Computed values

1. diffusion of the pair of substitutional Mg and a vacancy on Al sites along the (112)[1-10] symmetric tilt grain boundary in θ-CuAl2: RPBE (remark: not checked against measurements; the defect's lowest form includes an antisite, and might come apart) segregation energy of the defect from the CuAl2 lattice interior (negative = trapped at the boundary) -0.76 eV
2. diffusion of the interstitial N along the coincidence interface of Al-terminated θ-CuAl2(001) with O-terminated α-quartz SiO2(0001), matched at 3:5 surface cells, rotated by 15°, SiO2 strained by 3.5% and -0.4%: RPBE (remark: the same calculation in r2SCAN missed its lab check; an idealized interface; some host atoms leave their sites in the lowest form) segregation energy of the defect from the CuAl2 lattice interior (negative = trapped at the boundary) -1.26 eV